- C6H2F4O2 [P2_1/c], at a pressure of 0.5 GPa: rVV10 (remark: doubtful) hole mass (harmonic mean over directions) 8.107 m_e
- CdIn2SiO6 [R3], [0001] axis strained uniaxially by +4.5%: GGA-PBEsol hole mass (harmonic mean over directions) 2.151 m_e, energy relative to the unstrained cell 13.28 meV/atom, uniaxial stress, positive in tension 8.727 GPa
- CoAsO4 [C2/m]: mBEEF (remark: doubtful) hole mass (harmonic mean over directions) 3.426 m_e
- HfZr2Pt4Sb4 [I-42m]: HLE17 hole mass (harmonic mean over directions) 0.557 m_e
- Ba3ZrTi2O9 [Amm2], -1% biaxial strain in the (001) plane: LAK (remark: doubtful) hole mass (harmonic mean over directions) 1.378 m_e
- Au2Al2GeO6 [C2/m]: r2SCAN meta-GGA (remark: doubtful) hole mass (harmonic mean over directions) 1.724 m_e
- Cs2TiI3Cl3 [Fmm2]: DFT-LDA hole mass (harmonic mean over directions) 0.726 m_e
- Sc3Ga2N5 [I-4m2]: GGA-PBEsol hole mass (harmonic mean over directions) 1.048 m_e